DFT results

According to r2SCAN, substitutional Ni on the Pt site (site 3 of 3) in Pt5Au (P4/mmm, #123) (x_Ni = 10%) has an electronic DOS in a window of about ±0.4 eV centered on the Fermi energy of 1.093 states/eV per atom, a DOS spin polarization near EF of -15.93 %, a total spin magnetic moment of the cell of 2.443 Bohr magnetons and a highest spin moment of any atom of 1.045 Bohr magnetons.

According to PBEsol, Pt4Ni3 (R3, #146) has an electronic DOS in a window of about ±0.4 eV centered on the Fermi energy of 1.485 states/eV per atom, a DOS spin polarization near EF of -36.52 % and a highest spin moment of any atom of 0.735 Bohr magnetons.

At the r2SCAN+D3(BJ)-ATM level, SrCuSi3 (I4mm, #107) shows an electronic DOS in a window of about ±0.4 eV centered on the Fermi energy of 0.205 states/eV per atom.

According to vdW-DF2, a neutral Hf vacancy (next to 6 C) in Hf6ZrC3N4 (C2/m) (42-atom cell) has an electronic DOS in a window of about ±0.4 eV centered on the Fermi energy of 0.246 states/eV per atom.